First-principles data

compound	case	theory	remark	result
bare (110) face of tungsten	HfCl4 adsorbed on a full inhibitor layer of diethyl sulfide (bound by Et2S → C2H5S* + C2H5*; 2.7 per nm²), 1.48 nm² supercell	r²SCAN+rVV10	not checked against measurements	ΔE$_{ads}$ for the molecularly adsorbed state (negative = stable) -0.51 eV
c-boron monoarsenide	Fe substitutional on B, charge-neutral, 1 unpaired spin	r²SCAN + T-matrix and Boltzmann transport	this method missed its lab check; leaves out scattering by the defect's spin or reorientation; rough, as its spin state depends on the k-points	κ$_{lat}$(300 K) at a defect concentration of 1×10¹⁷ cm⁻³ 1410 W/m-K; lattice thermal conductivity κ$_{L}$ (300 K, 1e18 defects/cm³) 1120 W/m-K; phonon contribution to the thermal conductivity at room temperature with 1 × 10¹⁹ defects per cm³ 427 W/m-K; phononic thermal conductivity at room temperature with 1 × 10²⁰ defects per cubic centimeter 80.9 W/m-K